DFT results

crystal	system	method	remark	average high-frequency dielectric constant ε∞
monoclinic (P21/c) ZrO2 with Al on 6.25% of the cation sites and W on 3.12% of the cation sites	stress-free, one quasi-random Zr29Al2WO64 cell	r²SCAN+rVV10	not checked against measurements	4.85
monoclinic (P21/c) ZrO2 with Lu on 12.5% of the cation sites and Ta on 12.5% of the cation sites	stress-free, one quasi-random Zr24Lu4Ta4O64 cell	r²SCAN+rVV10	not checked against measurements	4.90
tetragonal (P42/nmc) Hf0.5Zr0.5O2 with Ba on 6.25% of the cation sites and compensating vacancies on 3.12% of the O sites	clamped to the polar phase's (001) plane at -2% biaxial strain, in its own lowest orientation, one quasi-random Hf15Zr15Ba2O62 cell	DFT-r2SCAN	not checked against measurements; the tetragonal cell is distorted, and is tetragonal only on average	4.81
tetragonal (P42/nmc) HfO2 with Fe on 6.25% of the cation sites and compensating vacancies on 1.56% of the O sites	stress-free, one quasi-random Hf30Fe2O63 cell	DFT-PBEsol	not checked against measurements; the tetragonal cell is distorted, and is tetragonal only on average	5.26
tetragonal Hf0.5Zr0.5O2 in P42/nmc with Ge at 3.12% of the cation sites and uncompensated O vacancies at 3.12% of the O sites	stress-free, Zr16Hf15GeO62 SQS supercell, one configuration	r²SCAN+rVV10	not checked against measurements	5.31
Pca21-phase ZrO2 in which Ce fills adjacent cation planes normal to b in turn, on 6.25% of the cation sites	Zr30Ce2O64 supercell, cell shape and volume relaxed to zero stress	DFT-PBEsol	not checked against measurements	5.68
tetragonal (P42/nmc) ZrO2 with La on 12.5% of the cation sites, Ti on 6.25% of the cation sites and compensating vacancies on 3.12% of the O sites	stress-free, one quasi-random Zr26La4Ti2O62 cell	DFT-HSE06	not checked against measurements; the tetragonal cell is distorted, and is tetragonal only on average	4.65
Gd-doped, O-deficient tetragonal ZrO2 (P42/nmc) with Gd on 6.25% of cation sites and compensating vacancies on 1.56% of O sites	epitaxially strained to the (001) plane of the polar phase at 0% biaxial strain, in its own lowest-energy orientation, single Zr30Gd2O63 SQS	DFT (LDA)	not checked against measurements	5.48
tetragonal (P42/nmc) ZrO2 with In on 3.12% of the cation sites and Nb on 3.12% of the cation sites	stress-free, one quasi-random Zr30InNbO64 cell	DFT-PBEsol	not checked against measurements	5.60
Nd-doped monoclinic HfO2 (P21/c) with Nd on 12.5% of cation sites and charge-compensating vacancies on 3.12% of O sites	stress-free, Hf28Nd4O62 SQS supercell, one configuration	DFT-HSE06	not checked against measurements	4.19
niobium and nitrogen co-doped monoclinic Hf0.5Zr0.5O2 (P21/c) with cation-site and anion-site dopant fractions of 6.25% and 3.12% respectively	stress-free, Hf15Zr15Nb2O62N2 SQS supercell, one configuration	DFT-HSE06	not checked against measurements	4.56
Ti-doped tetragonal HfO2 (P42/nmc) with 3.12% of the cation sites substituted	stress-free, Hf31TiO64 SQS supercell, one configuration	DFT (LDA)	not checked against measurements	5.27
gallium-doped HfO2 in the polar Pca2_1 phase, Ga on 18.8% of cation sites with compensating V_O on 4.69% of O sites	stress-free, Hf26Ga6O61 SQS supercell, one configuration	DFT-HSE06	not checked against measurements	4.24
tetragonal (P42/nmc) HfO2 with uncompensated vacancies on 3.12% of the O sites	clamped to the polar phase's (111) plane at -2% biaxial strain, in its own lowest orientation, Hf32O62 cell	DFT-r2SCAN	not checked against measurements; the tetragonal cell is distorted, and is tetragonal only on average	4.93
tetragonal ZrO2 (P42/nmc) whose cation sites are 12.5% La and 6.25% Ce and whose O sites are 3.12% vacant for charge compensation	stress-free, Zr26La4Ce2O62 SQS supercell, one configuration	DFT-r2SCAN	not checked against measurements; the tetragonal cell is distorted, and is tetragonal only on average	5.08
Mg-doped, O-deficient tetragonal Hf0.5Zr0.5O2 (P42/nmc) with Mg on 3.12% of cation sites and compensating vacancies on 1.56% of O sites	epitaxially strained to the (001) plane of the polar phase at -3% biaxial strain, in its own lowest-energy orientation, single Zr16Hf15MgO63 SQS	r²SCAN+rVV10	not checked against measurements	4.87